When Be2Mg2Se3Te (space group R3m) (+2% uniaxial strain along [1-100], other dimensions held) is calculated with MACE-MPA-0 (machine-learned potential), the strain energy per atom is 2.152 meV/atom and the σ (uniaxial, tension positive) is 1.445 GPa.
When Sc3ZrCu2 (space group P4/mmm) (+2.4% biaxial strain in the (001) plane) is calculated with DFT-PBEsol (remark: doubtful), the strain energy per atom is 9.400 meV/atom.
When ordered Ga0.5Al0.5N (space group P4/nmm) (+0.8% biaxial strain in the (001) plane) is calculated with DFT (LDA), the strain energy per atom is 1.635 meV/atom and the avg. in-plane stress (+ = tension) is 3.485 GPa.
We ran DFT-PBEsol on zinc-blende ZnS (+1% uniaxial strain along [110]) and found that its strain energy per atom is 0.500 meV/atom and its σ (uniaxial, tension positive) is 0.944 GPa.
We ran DFT-r2SCAN on ordered GaAs0.5Sb0.5 (space group P-4m2) (+0.75% biaxial strain in the (001) plane) and found that its strain energy per atom is 0.907 meV/atom and its avg. in-plane stress (+ = tension) is 0.769 GPa.
We ran DFT-r2SCAN on chalcopyrite ZnSiP2 (space group I-42d) (-3% uniaxial strain along [110], other dimensions held) and found that its strain energy per atom is 10.11 meV/atom and its σ (uniaxial, tension positive) is -5.855 GPa.
We ran PET-OMAD-S (machine-learned potential) on rock-salt InN (space group Fm-3m) (-1.6% biaxial strain in the (110) plane) and found that its strain energy per atom is 7.438 meV/atom and its avg. in-plane stress (+ = tension) is -5.973 GPa.
When ordered Sc0.5Al0.5N (space group Pmc21) (+1.5% uniaxial strain along [010]) is calculated with DFT-PBEsol, the strain energy per atom is 0.950 meV/atom and the σ (uniaxial, tension positive) is 1.713 GPa.
We ran DFT-r2SCAN on Hg2Zn3Se4Te (space group R3m) (-1% biaxial strain in the (0001) plane) and found that its strain energy per atom is 1.618 meV/atom and its avg. in-plane stress (+ = tension) is -0.986 GPa.
When SrAg5 (space group P6/mmm) (-1.5% biaxial strain in the (11-20) plane) is calculated with CHGNet 0.3.0 (machine-learned potential), the strain energy per atom is 2.197 meV/atom and the avg. in-plane stress (+ = tension) is -1.113 GPa.
When MgZnSSe (space group R3m) (-2.4% biaxial strain in the (10-10) plane) is calculated with DFT-r2SCAN, the strain energy per atom is 8.713 meV/atom and the avg. in-plane stress (+ = tension) is -2.529 GPa.
We ran DFT-r2SCAN on MgGeN2 (space group P3m1) (-1% uniaxial strain along [0001]) and found that its strain energy per atom is 1.102 meV/atom and its σ (uniaxial, tension positive) is -2.731 GPa.